Formula & Symmetry & Case & experiment & Method & Remark & Surface energy per unit area [J/m^2] \\
\hline
(001)-oriented tetragonal Cs₂HgF₄ surface & I4/mmm, #139 & film thickness 14.2 Å & - & SevenNet-l3i5 (machine-learned potential) & - & 0.12 \\
(100)-oriented orthorhombic Ca₃Mg₂In₃ surface & Immm, #71 & film thickness 11.7 Å & - & mBEEF & doubtful: it includes the strain energy of another functional's geometry & 0.89 \\
(010)-oriented orthorhombic Ti₅TaCo₆ surface & Cmmm, #65 & film thickness 6.3 Å & - & MACE-MPA-0 (machine-learned potential) & - & 1.89 \\
(0001)-oriented rhombohedral Fe₆Ga surface & R-3m, #166 & film thickness 11.4 Å & - & MACE-MPA-0 (machine-learned potential) & - & 2.78 \\
(010)-oriented orthorhombic Ta₅Co surface & Cmmm, #65 & film thickness 19.9 Å & - & r2SCAN+rVV10 & - & 3.00 \\
(010)-oriented orthorhombic MgOsO₄ surface & Cmmm, #65 & film thickness 16.2 Å & - & r²SCAN & - & 0.86 \\
(311)-oriented cubic Mn₃Ge surface & Pm-3m, #221 & film thickness 6.5 Å & - & r²SCAN & doubtful & 1.47 \\
(001)-oriented cubic Al surface & P4₁32, #213 & film thickness 10.4 Å & Al (Fm-3m): mean surface energy 0.98 J/m² (crystal-vapor) & HSE & doubtful: it includes the strain energy of another functional's geometry & 0.93 \\
(001)-oriented monoclinic FrGaS₂ surface & C2/c, #15 & film thickness 10.9 Å & - & HSE & - & 0.38 \\
PtNi2Ag3O6 & C2/m & (010) surface, 9.0 Å film & - & HSE & doubtful: it includes the strain energy of another functional's geometry & 0.74 \\
(100)-oriented monoclinic V₈Mo₄Cr surface & C2/m, #12 & film thickness 8.5 Å & - & r²SCAN & - & 3.19 \\
MgLaNiAl & Cmc21 & (110) surface, 4.0 Å film & - & SevenNet-l3i5 (machine-learned potential) & - & 0.89 \\
(010)-oriented monoclinic Al₂O₃ surface & C2/c, #15 & film thickness 8.6 Å & Al2O3 (phase not stated): mean surface energy 0.9 J/m² & PET-MAD-S 1.6+D3(BJ) (machine-learned potential) & - & 1.97 \\
(110)-oriented tetragonal V₅RuFe₄ surface & P4/mmm, #123 & film thickness 8.1 Å & - & MACE-MPA-0 (machine-learned potential) & - & 2.23 \\
(110)-oriented tetragonal Pd₃Te surface & I-4, #82 & film thickness 14.4 Å & - & r2SCAN+SOC & - & 0.60 \\
(11-20)-oriented trigonal Nb₃TiC₂Ge₂ surface & P3m1, #156 & film thickness 4.7 Å & - & r²SCAN & - & 2.27 \\
(100)-oriented monoclinic SrYAgSe₃ surface & P2₁/m, #11 & film thickness 8.0 Å & - & HSE & doubtful: it includes the strain energy of another functional's geometry & 0.73 \\
(110)-oriented tetragonal CaZn₂Al₂ surface & P4/nmm, #129 & film thickness 4.1 Å & - & OFR2 & doubtful: it includes the strain energy of another functional's geometry & 1.04 \\
(110)-oriented tetragonal CsClF surface & I4/mmm, #139 & film thickness 9.0 Å & - & vdW-DF2 & doubtful: it includes the strain energy of another functional's geometry & 0.21 \\
(11-20)-oriented rhombohedral KO₃Br surface & R3m, #160 & film thickness 5.9 Å & - & PET-MAD-S 1.6+D3(BJ) (machine-learned potential) & - & 0.28 \\
MgSnO3 & R3c & (11-20) surface, 7.9 Å film & - & DFT-LDA & doubtful: it includes the strain energy of another functional's geometry & 1.91 \\
(100)-oriented tetragonal BaAu₂Ga₂ surface & I4/mmm, #139 & film thickness 9.1 Å & - & r²SCAN & - & 0.80 \\
(010)-oriented orthorhombic RbNbS₃ surface & Cmc2₁, #36 & film thickness 6.1 Å & - & optB88-vdW & doubtful: it includes the strain energy of another functional's geometry & 0.31 \\
Ti6GaN & R-3 & (11-20) surface, 11.5 Å film & - & PET-MAD-S 1.6 (machine-learned potential) & - & 2.26 \\
(110)-oriented tetragonal W₄Mo₅ surface & I4/mmm, #139 & film thickness 20.0 Å & - & HSE & doubtful: it includes the strain energy of another functional's geometry & 3.44 \\
(110)-oriented tetragonal MnFe₂CoNi₂ surface & P4/mmm, #123 & film thickness 6.9 Å & - & r²SCAN & doubtful: it includes the strain energy of another functional's geometry & 1.86 \\
(110)-oriented tetragonal InSn surface & I4₁/amd, #141 & film thickness 6.9 Å & - & r²SCAN & - & 0.27 \\
(100)-oriented orthorhombic ordered Ga₀.₆Al₀.₄P surface & Imm2, #44 & film thickness 7.7 Å & - & GGA-PBEsol & - & 0.93 \\
HfRh6Al5 & Cmmm & (010) surface, 6.3 Å film & - & r²SCAN & - & 2.03 \\
HfPdCu & P4/mmm & (110) surface, 4.7 Å film & - & GGA-PBEsol & - & 1.73 \\
(010)-oriented monoclinic Al₃B₂P₄As surface & Cm, #8 & film thickness 7.1 Å & - & HISS+SOC & doubtful: it includes the strain energy of another functional's geometry & 0.97 \\
(110)-oriented tetragonal TiRu₃RhAl₃ surface & P4mm, #99 & film thickness 6.4 Å & - & SevenNet-0 (machine-learned potential) & - & 2.06 \\